First-principles data

Within r2SCAN, YHf2NiCu2Al3 (Amm2) is found to have a colour CIELAB (L*) of 77, a colour CIELAB (a*) of 1, a colour CIELAB (b*) of 0.00 and a colour CIELAB (C*) of 1. Within r2SCAN, La2Rh8As (Amm2) is found to have a colour CIELAB (L*) of 82, a colour CIELAB (a*) of 2, a colour CIELAB (b*) of 4 and a colour CIELAB (C*) of 4. Sc4MnRh5 (P4/mmm) was studied in r2SCAN, where its colour CIELAB (L*) equals 73, its colour CIELAB (a*) equals 7, its colour CIELAB (b*) equals 13 and its colour CIELAB (C*) equals 15. Cu4Au5Zn (P4/mmm) was studied in r2SCAN, where its colour CIELAB (L*) equals 87, its colour CIELAB (a*) equals 3, its colour CIELAB (b*) equals 16 and its colour CIELAB (C*) equals 17. PdPt4Cu (P4/mmm) was studied in r2SCAN, where its colour CIELAB (L*) equals 88, its colour CIELAB (a*) equals 0.00, its colour CIELAB (b*) equals 5 and its colour CIELAB (C*) equals 5. Within r2SCAN, LaAu4Ge (Cmcm) is found to have a colour CIELAB (L*) of 80, a colour CIELAB (a*) of -1, a colour CIELAB (b*) of 7 and a colour CIELAB (C*) of 7. Within r2SCAN, Ba4CuAu3 (Pmm2) is found to have a colour CIELAB (L*) of 72, a colour CIELAB (a*) of 7, a colour CIELAB (b*) of 13 and a colour CIELAB (C*) of 15. α-tungsten silicide was studied in r2SCAN, where its colour CIELAB (L*) equals 74, its colour CIELAB (a*) equals 0.00, its colour CIELAB (b*) equals -6 and its colour CIELAB (C*) equals 6. Within r2SCAN, Pt3Au7 (C2/m) is found to have a colour CIELAB (L*) of 82, a colour CIELAB (a*) of 1, a colour CIELAB (b*) of 4 and a colour CIELAB (C*) of 4. Cr3Fe3GeAs2 (P-62m) was studied in r2SCAN, where its colour CIELAB (L*) equals 73, its colour CIELAB (a*) equals 0.00, its colour CIELAB (b*) equals 1 and its colour CIELAB (C*) equals 1. Within r2SCAN, LaZrRh2 (P4/mmm) is found to have a colour CIELAB (L*) of 77, a colour CIELAB (a*) of -1, a colour CIELAB (b*) of 9 and a colour CIELAB (C*) of 10. Ba2RhO4 (I4/mmm) was studied in r2SCAN, where its colour CIELAB (L*) equals 48, its colour CIELAB (a*) equals 9, its colour CIELAB (b*) equals 3 and its colour CIELAB (C*) equals 9. Sb3AsTe3 (R-3m) was studied in r2SCAN+rVV10, where its colour CIELAB (L*) equals 88, its colour CIELAB (a*) equals 1, its colour CIELAB (b*) equals -2 and its colour CIELAB (C*) equals 2. La2Pd5Sn2 (P4/mmm) was studied in r2SCAN, where its colour CIELAB (L*) equals 76, its colour CIELAB (a*) equals 6, its colour CIELAB (b*) equals 4 and its colour CIELAB (C*) equals 7. Within r2SCAN, FeCoAl2 (P4/mmm) is found to have a colour CIELAB (L*) of 74, a colour CIELAB (a*) of 4, a colour CIELAB (b*) of 5 and a colour CIELAB (C*) of 6. MgInBi (F-43m) was studied in r2SCAN+rVV10, where its colour CIELAB (L*) equals 92, its colour CIELAB (a*) equals -1, its colour CIELAB (b*) equals 2 and its colour CIELAB (C*) equals 2.